First-principles data

- GaN, Al migration by the interstitial mechanism, wurtzite, charge +3: RPA+ on r2SCAN's orbitals (remark: this method missed its lab check) E_mig (within the (0 0 1) plane) 1.32 eV
- VScO4 (space group Cmcm), F on the O site (F_O), at (0, 0.24, 0.04), Wyckoff 8f: r2SCAN with HSE06 band edges (remark: further charges may be stable) spectral width of the emission at T = 300 K (h⁺ capture, initial q = 0) 0.76 eV
- (101) chalcopyrite GaAgSe2 surface, terminated by Se over Ga, from the bulk band edges: hybrid DFT (HSE06) CBM depth below vacuum 4.7 eV
- Sn3SbF9 (space group Pbcm): DFT (r2SCAN) volume per atom 17 A^3/atom
- (100) orthorhombic FeDyO3 surface, terminated by 2 O over Dy: r2SCAN+U (remark: 4f moments left out) magnetic moment within the atomic spheres of the uppermost Fe atoms 3.77 μ_B
- delta-TaN, isolated Ru solute atom: DFT (r2SCAN) (remark: it replaces Ta) ΔH_sol at saturation 2.51 eV, volume change of the host lattice -0.9 Å³ per solute atom
- BaBi2O5 (space group Cmcm), (021) surface, ending in O over O and Bi: DFT (r2SCAN) E_surf 0.5 J m-2
- (011) MnP-type PdSi surface (space group Pnma), terminated by Si over Pd: DFT (r2SCAN) change in distance of the outermost Si atoms from the slab midplane on relaxation -0.17 Å
- (112) FeS2O8 surface (space group C2/m), terminated by O over O: r2SCAN+rVV10 mean in-plane tensile surface stress 0.3 N/m
- V3BiSr2O11 (space group P-1), O vacancy (Vac_O), 2i site at (0.47, 0.66, 0.41): r2SCAN with HSE06 band edges (remark: further charges may be stable) (2+/+) thermodynamic transition level above the valence band edge 2.67 eV, (2+/+) thermodynamic transition level below the conduction band edge 1.37 eV
- (10-11) C40 WSi2 surface, terminated by 2 Si over Si, from the bulk band edges: DFT (r2SCAN) CBM depth below vacuum 4.5 eV
- La2S3 (space group Pnma), Ca on La's site, site 4c at 0.14 0.25 0.2: hybrid DFT (HSE06) (+/-) thermodynamic transition level above the valence band edge 0.50 eV, (+/-) thermodynamic transition level below the conduction band edge 1.23 eV
- Ti5S8 (space group Pm): r2SCAN+rVV10 area-normalized exfoliation energy 22.7 meV/Å², energy per atom required to isolate a layer from the bulk 35 meV atom⁻¹, monolayer DOS at E_F 0.44 per eV per atom, electrostatic potential step across the monolayer 0.12 eV, monolayer thickness excluding van der Waals radii 8.66 Å
- SrTiO3 (space group I4/mcm), Ag migration by the interstitial mechanism, tetragonal, charge +2, unpaired electrons: 1: DFT (r2SCAN) migration barrier for 3D percolation 2.00 eV
- AuAgBa4O6 (space group Cmcm), N on the O site (N_O), Wyckoff position 8e at (0.15, 0, 0): hybrid DFT (HSE06) (2+/+) thermodynamic transition level above the valence band edge 0.06 eV, (2+/+) thermodynamic transition level below the conduction band edge 3.00 eV, (+/0) thermodynamic transition level above the valence band edge 0.74 eV, (+/0) thermodynamic transition level below the conduction band edge 2.32 eV, (0/-) thermodynamic transition level above the valence band edge 1.44 eV, (0/-) thermodynamic transition level below the conduction band edge 1.62 eV
- AlGa3O6 (space group P-1), Al vacancy (V_Al): r2SCAN with HSE06 band edges emission linewidth at 300 K for electron capture by the -2 charge state 0.67 eV
- (121) FeHoO3 surface (space group Pnma), terminated by O over 2 O, O and O: r2SCAN+U change in distance of the outermost O atoms from the slab midplane on relaxation -0.11 Å
- (110) PdCa2O4 surface (space group Pbam), terminated by Ca over O and O: DFT (r2SCAN) E − E_VBM of occupied surface states 0.59 eV, mean in-plane tensile surface stress 0.3 N/m
- C9H4N2O4Pb (space group P2_1/c): r2SCAN+rVV10 monolayer ionization energy 4.97 eV, depth of the monolayer conduction band minimum below the vacuum level 1.41 eV, monolayer thickness excluding van der Waals radii 12.77 Å, center-to-center distance between adjacent layers in the bulk 12.82 Å, distance of closest approach between atoms of different layers 1.72 Å
- ZnCdSe2 (space group P-4m2), Li on the Cd site (Li_Cd), Δμ at the growth limit of lowest defect ΔH_f: r2SCAN+rVV10 with HSE06 band edges ΔH_f (E_F = E_VBM + E_g/2) 0.14 eV
- SnSr6O8 (space group Fm-3m), Dy on the Sr site (Dy_Sr), Δμ at the growth limit of lowest defect ΔH_f: r2SCAN with HSE06 band edges (remark: further charges may be stable) ΔH_f (E_F = E_VBM + E_g/2) -0.44 eV
- AlGa3P4 (space group I-42m): DFT (r2SCAN) nearest-neighbour Ga–P distance 2.36 Å, nearest-neighbour Al–P distance 2.37 Å
- CdSnAs1.5P0.5 (space group I-42d), random alloy: r2SCAN+rVV10 enthalpy of formation -0.2 eV per atom
- (110) fluorite-type HoH2 surface, terminated by HoH2 over HoH2: DFT (r2SCAN) E_surf 1.3 J m-2